Calculated properties

Within r2SCAN+rVV10, Zn7CoTe8 in F-43m is found to have a shear modulus of elasticity of 25 GPa and a Young's modulus E of 64 GPa.
cubic AcAg2Cd intermetallic in Fm-3m was studied in DFT (r2SCAN), where its net spin moment equals 0.00 Bohr magnetons per atom.
hexagonal SrGa2As2 (strontium gallium arsenide) in P63/mmc was studied in DFT (r2SCAN), where its V/N equals 24.4 Å³/atom.
ThN2 in I4/mmm was studied in DFT (r2SCAN), where its net spin moment equals 0.00 Bohr magnetons per atom.
Within r2SCAN+rVV10, YAgTe2 in P-421m is found to have a formation enthalpy of -1.08 eV per atom.
monoclinic Y2Bi2O7 (yttrium bismuth oxide) in P21 was studied in DFT (r2SCAN), where its theoretical min. direct gap equals 1.65 eV.
Within DFT (r2SCAN), the (112) surface plane of orthorhombic LaPt intermetallic in Cmcm is found to have an E_surf of 1.01 J/m2.
Within DFT (r2SCAN), tetragonal lanthanum orthoarsenate in I41/amd (temperature: 300) is found to have a c-axis lattice thermal conductivity at 300 K from the Boltzmann transport equation with r2SCAN of 11.71 W/m-K.
Within DFT (r2SCAN), tetragonal Ga2GeTe in I-42d is found to have a net spin moment of 0.00 Bohr magnetons per atom.
Within DFT (r2SCAN), beta-cristobalite-type germanium(IV) oxide in I-42d (carriers: electrons, per-atom: 0.1) is found to have a r2SCAN superconducting transition temperature at a doping of 0.1 electrons per atom of 8.0 K, a r2SCAN superconducting transition temperature from anisotropic theory with 0.1 added electrons per atom of 8.2 K, a λ (r2SCAN, electron doping of 0.1 e/atom) of 0.75 and a logarithmic moment ω_log of the r2SCAN Eliashberg spectral function at a doping level of 0.1 e⁻/atom of 19.6 meV.
orthorhombic FeCoP2 (iron cobalt phosphide) in Pmn21 was studied in DFT (r2SCAN), where its ρ0λ equals 21.3 10⁻¹⁶ Ω m², its best-axis resistivity scaling figure of merit ρ0 × λ equals 12.7 10⁻¹⁶ Ω m², its product of bulk resistivity and mean free path along the least favourable axis equals 39.7 10⁻¹⁶ Ω m² and its degree of current spin polarization (negative when minority-spin dominated) equals 0.00 %.
trigonal B2BaBe2F2O6Zn in P-3 was studied in hybrid DFT (HSE06), where its theoretical energy gap equals 7.15 eV.
Within DFT (r2SCAN), trigonal Cd2CsMgPrS5 in P3m1 is found to have a formation enthalpy of -1.47 eV per atom.
The (112) surface plane of tetragonal LiLuMo2O8 (lithium lutetium molybdenum oxide) in I-4 was studied in DFT (r2SCAN), where its E_surf equals 0.58 J/m2.
Within DFT (r2SCAN), PbTi2GeO6 in R3 is found to have a bulk modulus K of 44 GPa.
cubic trithorium tetraphosphide in I-43d was studied in DFT (r2SCAN), where its theoretical density equals 8.34 g/cm³, its formation energy with respect to competing phases equals -97 meV atom⁻¹ and its cohesive energy (E_coh) equals 6.11 eV per atom. In experiments on it, the density is 8.59 g/cm³ (given as specific gravity).
Within DFT (r2SCAN), tetragonal Al2SbTe in P4/mmm is found to have a shear modulus of elasticity of 42 GPa and a Young's modulus E of 103 GPa.
The (001) surface plane of monoclinic Li2MgNb4O8 (lithium magnesium niobium oxide) in P2/m was studied in DFT (r2SCAN), where its E_surf equals 0.93 J/m2.
Within DFT (r2SCAN), 8H-carborundum is found to have a formation enthalpy of -0.30 eV per atom. Experiment gives SiC (phase not stated) a formation enthalpy of -65.3 kJ/mol (298 K).
Within DFT (r2SCAN), hexagonal B2C2LiNa in P-6m2 is found to have a formation energy with respect to competing phases of 18 meV atom⁻¹.
Within r2SCAN+U, rhombohedral CrMoO3 (chromium molybdenum oxide) in R3c is found to have a bulk modulus K of 212 GPa.
Within r2SCAN+rVV10, As2SeS2 in C2/m is found to have a net spin moment of 0.00 Bohr magnetons per atom.
Within DFT (r2SCAN), trigonal CNSc3 in P3m1 is found to have a bulk modulus K of 112 GPa.
Within vdW-DF-cx, hexagonal In2MoS2 (indium molybdenum sulfide) in P-6m2 is found to have a net spin moment of 0.00 Bohr magnetons per atom.